Crystal  Space group  Case  Method  Remark  Result
Na<sub>2</sub>Bi<sub>2</sub>O<sub>2</sub>SSe  P4mm, no. 99  -  DD-RSH-CAM  -  calculated minimum vertical band gap 2.356 eV
FrK<sub>3</sub>I<sub>4</sub>  Cmmm, no. 65  -  HSE06 hybrid DFT  -  calculated minimum vertical band gap 4.644 eV
NaBiSe<sub>2</sub>  R3m, no. 160  -  HSE06 hybrid DFT  -  calculated minimum vertical band gap 1.852 eV; directional harmonic mean hole mass ⟨1/m<sub>h</sub>*⟩⁻¹ 0.707 m0
Cd3HgZn3S7  R3m  -  DFT (PBEsol)  -  calculated minimum vertical band gap 0.636 eV
BaPb<sub>2</sub>F<sub>6</sub>  Immm, no. 71  external pressure of 7.5 GPa  HSE06 hybrid DFT  -  calculated minimum vertical band gap 6.246 eV
SrMg<sub>2</sub>TeO<sub>6</sub>  R-3, no. 148  external pressure of 7.5 GPa  HSE06 hybrid DFT  -  calculated minimum vertical band gap 5.804 eV
FrYSe2  R-3m  +0.8% uniaxial strain along [11-20]  HSE06 hybrid DFT  -  calculated minimum vertical band gap 3.019 eV; E<sub>strained</sub> − E<sub>unstrained</sub> 0.362 meV/atom; tension-positive uniaxial stress 0.439 GPa
Pt<sub>2</sub>IBr<sub>3</sub>  P1, no. 1  ε<sub>biax</sub> = -3% in the (001) plane  HSE06 hybrid DFT  -  calculated minimum vertical band gap 2.510 eV
SnPbSi<sub>2</sub>O<sub>8</sub>  C2/m, no. 12  -  DFT (PBEsol)  -  calculated minimum vertical band gap 0.917 eV
CsK<sub>2</sub>Rb<sub>2</sub>F<sub>5</sub>  C2/m, no. 12  -2% uniaxial strain parallel to [001]  HSE06 hybrid DFT  -  calculated minimum vertical band gap 7.802 eV
TiZrSnS<sub>6</sub>  Cm, no. 8  -  mBJ  -  calculated minimum vertical band gap 1.238 eV
Cs<sub>4</sub>ZnP<sub>2</sub>  R-3m, no. 166  ε<sub>biax</sub> = -0.8% in the (0001) plane  HISS+SOC  -  calculated minimum vertical band gap 2.044 eV
In<sub>3</sub>AlSb<sub>4</sub>  I-42m, no. 121  -  DD-RSH-CAM  -  calculated minimum vertical band gap 0.597 eV
SnPbTi<sub>2</sub>O<sub>6</sub>  P4mm, no. 99  -  HSE06 hybrid DFT  -  calculated minimum vertical band gap 3.385 eV
Rb<sub>2</sub>Li<sub>2</sub>TeSe  Imma, no. 74  -1% uniaxial strain parallel to [001]  HSE06 hybrid DFT  -  calculated minimum vertical band gap 3.143 eV; E<sub>strained</sub> − E<sub>unstrained</sub> 0.211 meV/atom; tension-positive uniaxial stress -0.231 GPa
SnGeBi<sub>2</sub>S<sub>5</sub>  R3m, no. 160  -  HSE06 hybrid DFT  doubtful: the gap is so narrow that the bands may be crossed or inverted  calculated minimum vertical band gap 0.285 eV
Pb<sub>2</sub>Nb<sub>2</sub>O<sub>7</sub>  C2/m, no. 12  constrained to the Sn<sub>2</sub>Nb<sub>2</sub>O<sub>7</sub> lattice  DD-r2SCANH+SOC  -  calculated minimum vertical band gap 4.191 eV
K<sub>2</sub>H<sub>2</sub>Te  C2/c, no. 15  -  HSE06 hybrid DFT  -  calculated minimum vertical band gap 4.122 eV
thortveitite (scandium disilicate)  C2/m, no. 12  +0.5% uniaxial strain parallel to [001]  HSE06 hybrid DFT  -  calculated minimum vertical band gap 6.571 eV
Ag2GaBSSe3  P1  +2% biaxial strain in the (001) plane  HSE06 hybrid DFT  -  calculated minimum vertical band gap 2.139 eV
Mg3ZnS4  Cmmm  -  HSEsol  -  calculated minimum vertical band gap 2.424 eV
Ba4N2HBr  R-3m  -  HSE06 hybrid DFT  -  calculated minimum vertical band gap 2.049 eV
InGa3NP2As  Pmm2  +3% biaxial strain in the (001) plane  CAM-B3LYP  -  calculated minimum vertical band gap 3.216 eV
MgCd3SeTe3  P3m1  +1.5% uniaxial strain along [11-20], other dimensions held  DFT (PBEsol)  -  calculated minimum vertical band gap 0.499 eV